Simulation summary

Crystal  Symmetry  System  Functional  Nearest-neighbor Br-Sb distance (charge state +1) [Å]  Magnitude of the Br displacement from its lattice site for defect charge +1 [Å]  Nearest-neighbor Br-Sb distance (charge state -1) [Å]  Magnitude of the Br displacement from its lattice site for defect charge -1 [Å]
stibnite Sb₂S₃  Pnma  Br_S center, 4c Wyckoff site, 3 Sb neighbors, mean distance 2.75 Å  DD-RSH-CAM  2.89  0.08  2.67  0.12